| compound | case | functional | remark | electronic energy of reaction [eV] | ΔG_rxn (200 °C, each gas at 1 bar) [eV] | ΔG_rxn (300 °C, each gas at 1 bar) [eV] | ΔG_rxn (400 °C, each gas at 1 bar) [eV] |
|---|---|---|---|---|---|---|---|
| reaction Ru(cymene)(tmm)(g) + 7/2 chd(g) → Ru(s) + 35/6 C6H6(g) + 13/2 H2(g) | chd: 1,3-cyclohexadiene, cymene: p-cymene, tmm: trimethylenemethane | optB88-vdW//rev-vdW-DF2 | this method missed its lab check, putting depositions too far uphill | -0.45 | -6.29 | -7.23 | -8.18 |
| reaction 1/2 [RhCl(PF3)2]2(g) + 1/2 HCOOH(g) → Rh(s) + 2 PF3(g) + 1/2 CO2(g) + HCl(g) | - | RPBE//rev-vdW-DF2 | this method missed its lab check, putting depositions too far uphill | 0.85 | -1.19 | -1.56 | -1.93 |
| reaction Mo((CH3)3CN)2(N(CH3)2)2(g) + 3 H2(g) → Mo(s) + 4 HCN(g) + 8 CH4(g) | - | RPBE//rev-vdW-DF2 | this method missed its lab check, putting depositions too far uphill | -0.18 | -6.38 | -7.60 | -8.79 |
| reaction 6 Al(CH3CH(CH2)CH3)3(g) + Ti(N(CH3)2)2Cl2(g) → TiAl2(s) + 2 Al(CH3CH(CH2)CH3)2(N(CH3)2)(g) + 2 Al(CH3CH(CH2)CH3)2Cl(g) + 5 CH3CH(CH3)CH3(g) + 5 CH3C(CH2)CH3(g) | - | r2SCAN+rVV10//rev-vdW-DF2 | this method missed its lab check, putting depositions too far uphill | -0.61 | -5.80 | -6.83 | -7.84 |
| reaction Ir(cod)Cp(g) + 26 H2O(g) → Ir(s) + 13 CO2(g) + 69/2 H2(g) | cod: 1,5-cyclooctadiene | rev-vdW-DF2 | this method missed its lab check, putting depositions too far uphill | 11.45 | -5.30 | -7.52 | -9.83 |
| reaction Ni(dmap)2(g) + 2 SiH3Cl(g) → NiSi2(s) + CH3N(CH3)CH2C(CH3)O(g) + CH3CHCH2(g) + CH3NCH2(g) + 2 H2(g) + 2 HCl(g) + H2O(g) | dmap: 1-dimethylamino-2-propoxide | r2SCAN+rVV10//rev-vdW-DF2 | this method missed its lab check, putting depositions too far uphill | 2.09 | -2.13 | -2.92 | -3.72 |